compound  symmetry  system  method  remark  formation energy E_f [eV]
C6FeMn2N6  P-31m  neutral Mn monovacancy, 30-atom supercell, elemental reference states  SCAN+rVV10  doubtful: it includes the strain energy of another functional's geometry  3.67
S8Ta2VW  Imm2  neutral Ta monovacancy, 24-atom supercell, elemental reference states  r2SCAN+D3(BJ)  -  5.82
ZrRhZnIn  F-43m  neutral Rh vacancy, 32-atom cell, from the pure elements  r2SCAN+SOC  -  2.07
Al3N2P  Cm  neutral Al monovacancy (site 2 of 6), 36-atom supercell, elemental reference states  SOGGA  -  4.07
MoO8SiY2  C2  neutral Y monovacancy (site 1 of 2), 24-atom supercell, elemental reference states  PBEsol  doubtful: it relaxed to a cell whose proportions differ from the given one's by over 8%  13.65
Cu2ScSi  Cmcm  neutral Cu monovacancy, 32-atom supercell, elemental reference states  HSE06  doubtful: it includes the strain energy of another functional's geometry  1.32
Mg3YZn3  P63/m  neutral Mg-on-Y antisite, 28-atom supercell, elemental reference states  LDA  -  0.97
CdMg3S2Se2  Cmm2  neutral Se-on-S antisite, 32-atom supercell, elemental reference states  r2SCAN  -  0.29